According to HSE06 on r2SCAN geometries, a Zn atom (bonded to 3 O; 3.12 Å from the defect) at interstitial H (charge -1; as a hydroxyl; nearest metals Zn at 2.6 Å, In at 2.8 Å, In at 2.8 Å, Zn at 2.9 Å and Zn at 3.1 Å) in amorphous InGaZnO4 of low density (4.75 g/cm³) (remark: such values missed their lab check; a learned potential made the glass; it may ionize in a larger cell; metals trap two of the electrons, and in HSE06 such forms are almost never as stable as charge +1) has a ⁶⁷Zn quadrupolar coupling constant C_Q of 49.4 MHz.